DFT results

Formula; Symmetry; System; Method; Remark; ²⁹Si Fermi contact term [MHz]; Anisotropic HF interaction constant b for ²⁹Si (defined by A∥ = a + 2b) [MHz]
Si; -; Rhᵢ center, charge 0, spin 1/2, about C2v symmetry, nucleus: Si with 4 Si at 2.35 to 2.36 Å, 4.53 Å from the atom with the most spin, mean of 4 alike; HSE; "sensitive to the k-mesh; the isotropic part lacks core polarization"; -15.0; -2.13
zinc-blende Si₀.₅Ge₀.₅; -; Feᵢ center, an ordered alloy, charge +1, spin 3/2, about C3v symmetry, nucleus: Si with 4 Ge at 2.40 Å, 4.62 Å from the atom with the most spin, mean of 3 alike; DD-PBE0 on HSE06 geometries; the isotropic part lacks core polarization; -2.27; -0.38
4H-SiC; P63mc; interstitial B, 4H polytype, charge +2, spin 1/2, about C3v symmetry, nucleus: Si with 4 C at 1.87 to 1.94 Å, 2.46 Å from the atom with the most spin, mean of 3 alike; HSE; the isotropic part lacks core polarization; -46.9; -1.90
Si2N2O; Cmc21; Ti on Si's site, charge -1, spin 1/2, about C1 symmetry, nucleus: Si with 1 O at 1.63 Å and 3 N at 1.67 to 1.74 Å, 3.01 Å from the atom with the most spin; HSE; the isotropic part lacks core polarization; -31.0; -1.51